gas-phase reaction e + HC3N → CHCC + N⁺ + 2e, parent molecule: cyanoacetylene by CCSD(T)//ωB97X-D3(BJ) → 0 K thermochemical threshold energy 22.82 eV
the gas-phase dissociative electron attachment e⁻ + BCl2(acac) → BCl(acac)⁻ + Cl, acac: acetylacetonato by PBE0-D3(BJ)//ωB97X-D3(BJ) (remark: not checked against measurements) → 0 K thermochemical threshold energy 3.11 eV
antiferrodistortive strontium titanium oxide, Ti vacancy, charge -4, atom: Ti with 6 O at 1.78 to 2.05 Å, 3.9 Å from the defect by r²SCAN ΔSCF (remark: such values missed their lab check, which had only other elements) → binding-energy shift of the Ti 2p photoemission peak from its position in the defect-free material -0.46 eV, initial-state component of the titanium 2p XPS chemical shift, referenced to the defect-free host -0.66 eV, final-state term of the Ti 2p CLS (referenced to the defect-free bulk) 0.20 eV
TiN(100)-supported Pd_2 cluster (bare support), lowest form found, unreacted with the surface by RPBE (remark: the same calculation in r2SCAN+rVV10 missed its lab check; this method wrongly makes the bulk metal magnetic) → formation energy per atom relative to the bulk metal 1.00 eV
SiH2Cl2 adsorbate on a bare β-Si3N4(0001) slab, coverage 0.67 per nm², intact by RPBE-D3//r²SCAN+rVV10 (remark: not checked against measurements; partly dissociated, with a bond stretched by over 18%; the surface is metastable, as it has a lower form; at best metastable, as a reacted form is lower in r2SCAN+rVV10) → electronic adsorption energy ΔE_ads, exothermic negative -2.94 eV
scission of PH3* into PH2* and H* on the (011) face of IrSi terminated by Si (axes b < a < c) by rev-vdW-DF2 (remark: this method missed its lab check; the saddle has no imaginary mode on a rigid slab) → activation barrier relative to the adsorbed reactant 0.27 eV, TS energy vs. gas-phase reactant -0.97 eV
amorphous InGaZnO4 of low density (5.53 g/cm³), O atom (bonded to 2 Ga and 1 Zn; 3.17 Å from the defect) (the higher in shift of 2 such) at an O vacancy (charge +2; the missing O was bonded to 1 In and 2 Ga; nearest metals In at 2.3 Å, Ga at 2.5 Å, Zn at 2.9 Å, Ga at 3.1 Å and Ga at 3.5 Å) by DFT (r2SCAN) (remark: not checked against measurements; a learned potential made the glass; without the cell's charged background, about 0.2 eV higher per unit of positive charge; with the core hole its sign may differ) → O 1s binding energy shift in the initial-state approximation, relative to the O mean in the pristine film 0.44 eV, initial-state contribution to the O 1s binding energy shift, referenced to the same atom with no defect present 0.14 eV
reduced-density amorphous SiO2, one HF molecule, at one cell's bottleneck, in a ring of 11 Si and 11 O atoms, centred 2.4 Å from the nearest atom of the undisturbed glass, closest contact H to O 1.67 Å by transition-state theory on r²SCAN+rVV10 (remark: not checked against measurements; the glass is a bond-switching model; one of the path's saddles is unconfirmed, so the barrier may be too low; uncertain by an order of magnitude or more; a real film may be far more permeable) → base-10 logarithm of the gas permeability of that cell in mol/(m·s·Pa) at 200 °C in the dilute limit -13.5, base-10 logarithm of the gas permeability of that cell in mol/(m·s·Pa) at 400 °C in the dilute limit -13.8, base-10 logarithm of the gas permeability of that cell in mol/(m·s·Pa) at 900 °C in the dilute limit -13.9
PCl3 on the Ru(0001) surface covered by one monolayer of H occupying fcc threefold hollows, coverage 0.99 per nm², intact by rev-vdW-DF2 → d_min(P_ads-Ru_surf) 2.28 Å
diamond cubic Si (space group Fd-3m), Ge on Si's site next to interstitial Fe, charge +1, spin 3/2, about Cs symmetry, nucleus: Si with 4 Si at 2.33 to 2.39 Å and 1 Fe at 2.47 Å, 2.47 Å from the atom with the most spin by DD-PBE0 on HSE06 geometries → ∫(ρ↑ − ρ↓) dV over the atom's Voronoi cell 0.029 electrons
RhCl(PF3)2* + SiH3* → Rh(PF3)2* + SiH3Cl* on Si-terminated RhSi(011) (MnP-type, b < a < c) by r²SCAN+rVV10//rev-vdW-DF2 (remark: this method puts whole depositions too far uphill) → reaction energy with each species adsorbed separately 0.65 eV
a Si dangling bond (backed by two Si and one O) near the interface of Al2O3 on Si(001), 0.6 Å into the Si from interface 1, the upper (001) face of Si against Al2O3, total charge 0, reaction: Si• + HCl → Si-Cl + H by hybrid DFT (HSE06) (remark: one path at one site in one model; the released atom ends up bonded, not free; the products have a lower arrangement; not checked against measurements) → EFS − EIS -0.72 eV
4H-carborundum (space group P63mc, No. 186), substitutional Nb impurity at the C site, 4H polytype, quasi-cubic (k) C site, charge +1, Nb relaxed off the site, no free-carrier scattering, 1e20 defects/cm³ by PBEsol (partly with r²SCAN force constants) + T-matrix and Boltzmann transport (remark: the same calculation in r2SCAN missed its lab check on dopants that give free carriers; the defect's scattering is probably a little low; from a small supercell, whose images affect the defect strongly) → average defect scattering rate of 2 THz phonons from the force-constant difference alone 0.38 ns⁻¹, average defect scattering rate of 3 THz phonons from the force-constant difference alone 2.0 ns⁻¹, average defect scattering rate of 4 THz phonons from the force-constant difference alone 8.0 ns⁻¹, average defect scattering rate of 6 THz phonons from the force-constant difference alone 130 ns⁻¹, average defect scattering rate of 8 THz phonons from the force-constant difference alone 180 ns⁻¹, average defect scattering rate of 12 THz phonons from the force-constant difference alone 210 ns⁻¹
freestanding nanosheet of polar Pmn2_1-phase HfO2 with (110) faces and 5 cation layers, indexed on a 3.4 × 5.1 × 3.8 Å cell, with 2 H2O taken up on each face per 47 Å² cell by r²SCAN+rVV10 (remark: not checked against measurements; sensitive to the arrangement of H) → average bond length of OH bonded to 2 cations on the surface with the lower vacuum level 2.12 Å, average net Bader charge of OH with 2 cation neighbors at the lower-vacuum-level surface -0.68 e
Cu2O(100) with 5.6 bridging OH per nm² (a model of copper's native oxide), reaction O-H* + butanal → O-(butanal·H)*, 1.43 nm² cell, gas at 10 Pa by transition-state theory on rev-vdW-DF2//r²SCAN+rVV10 (remark: this method missed its lab check on sticking probabilities) → Arrhenius activation energy for reaction from the adsorbed state (250 °C) 1.30 eV, log10(k/s⁻¹) from the adsorbed state at 250 °C -0.7, log10(k_rev/s⁻¹) at 250 °C -0.4, log₁₀ of the forward reaction rate per surface site (s⁻¹) at 250 °C, back reaction ignored -8.1
Hf2Si2O5N2 in non-crystalline form, reaction Si-O + H2O → Si-OH + H-O of one molecule with one Si-O bond, at one 1.59 Å bond picked as typical, with the attacked Si bonded to 3 O and 1 N, and the leaving O to 2 Si at an angle of 171° to the bond by transition-state theory on r²SCAN+rVV10 (remark: not checked against measurements; a learned potential made the glass; other bonds change too; may be several orders of magnitude too high; the search is unsure in glasses with a metal; the highest of 2 saddles; includes the molecule's move from another atom, where it may react more easily; rough, as the saddle's unstable mode wasn't resolved; the attacked bond doesn't fully break; a higher saddle may lie on the way; no tunnelling or back reaction) → log10 of the first-order rate constant in s⁻¹ at 25 °C for a molecule adjacent to the bond -34.4
tungsten silicide (space group I4/mmm, No. 139), isolated 1.19 nm thick (101) slab, 12 atomic layers, both faces Si-terminated and cut 0.99 Å above the next W layer by DFT (r2SCAN) (remark: not checked against measurements) → excess energy with respect to bulk at 0 K 0.321 eV per atom, (E − E_bulk)/A at 0 K (A the nominal surface area) 2.28 J/m^2
the reaction Ir(EtCp)(CO)2(g) + 1/2 H2O2(g) → Ir(s) + cyclo[C(CHCH3)CHCHCHCH](g) + 2 CO(g) + H2O(g) by CCSD(T) with measured sublimation enthalpies → reaction enthalpy at 298 K 0.27 eV
amorphous TiO2, reaction Ti-O + H2O → Ti-OH + H-O of one molecule with one Ti-O bond, at one 2.02 Å bond picked as typical, with the attacked Ti bonded to 6 O, and the leaving O to 3 Ti at angles of 101° and 138° to the bond by PBE0-D3(BJ) on r²SCAN+rVV10 geometries (remark: a learned potential made the glass; the attacked bond doesn't fully break; a higher saddle may lie on the way) → theoretical HOMO–LUMO gap of the transition-state cell at Γ 4.86 eV
non-crystalline In–Ga–Zn oxide with [In]:[Ga]:[Zn] = 1:3:2, nearest metal to an H on metal at interstitial H (charge -1) by HSE06 on r²SCAN geometries (remark: such values missed their lab check; a learned potential made the glass; some sites include a lasting rearrangement of the glass; most sites probably have a lower form) → mean abs(C_Q) of ⁷¹Ga for 6 sites with Ga as that atom 23.6 MHz, lower end of the range of unsigned ⁷¹Ga quadrupole couplings C_Q at 6 such gallium sites 15.5 MHz, largest magnitude of the ⁷¹Ga quadrupole coupling constant C_Q over 6 sites where the metal is Ga 41.3 MHz, 1σ width of the distribution of ⁷¹Ga quadrupolar coupling magnitudes C_Q over 6 sites where that atom is gallium 9.5 MHz, size of the quadrupole coupling C_Q of ⁷¹Ga (mean over the 3 sites where it's bonded to 3 O and 1 H) 19.7 MHz, size of the quadrupole coupling C_Q of ⁷¹Ga (mean over the 3 sites where it's bonded to 4 O and 1 H) 27.5 MHz
HCOOH on CH2CHCH2/Rh(111) at a precoverage of 3.0 CH2CHCH2/nm², 1.01 nm² cell by r²SCAN+rVV10//rev-vdW-DF2 (remark: the same calculation in rev-vdW-DF2 missed its lab check on clean surfaces; an adsorbed state may be short-lived; the slab's lower magnetic state isn't used) → shift in adsorption energy vs. the clean surface (positive if weaker) 0.20 eV
the gas-phase reaction GaH2(OiPr) → GaH3 + Me2CO by transition-state theory on r²SCAN-D4//PBE0-D3(BJ) (remark: not checked against measurements; the saddle lies below the separated products) → common logarithm of the unimolecular rate coefficient in the high-pressure limit (s⁻¹), 200 °C 2.2, common logarithm of the unimolecular rate coefficient in the high-pressure limit (s⁻¹), 300 °C 4.1, common logarithm of the unimolecular rate coefficient in the high-pressure limit (s⁻¹), 400 °C 5.5
CH3CCCCH2* → CH2CCCCH2* + H* on Co/Si-terminated CoSi2(110) by harmonic transition-state theory on rev-vdW-DF2 (remark: this method missed its lab check on barriers) → log₁₀ of the forward rate constant kf (s⁻¹) at 200 °C 6.2, log₁₀ of the forward rate constant kf (s⁻¹) at 300 °C 7.3, log₁₀ of the forward rate constant kf (s⁻¹) at 400 °C 8.1, log10 of the reverse rate coefficient in s⁻¹ per surface site at 300 °C, for unit coverages of the reacting species 10.0
polar orthorhombic (Pca21) ZrO2 with La on 12.5% of the cation sites and compensating vacancies on 3.12% of the O sites, with the dopants clustered on neighbouring sites, stress-free, Zr28La4O62 cell, single domain, axis 1 the long one and 3 along the polarization as counted from fluorite by DFT (r2SCAN) (remark: not checked against measurements; the polar phase is strongly distorted) → C44 62 GPa, C55 19 GPa, C66 83 GPa